Simulation summary

β-gallia, C interstitial ($\mathrm{C_{i}}$), charge +1, spin 1/2, about C1 symmetry, nucleus: Ga with 3 O at 1.82 to 1.86 Å and 1 C at 1.89 Å, 1.89 Å from the atom with the most spin by r²SCAN on HSE06 geometries (remark: this charge is never the stable one) => net spin on the atom (in its Voronoi cell) 0.015 electrons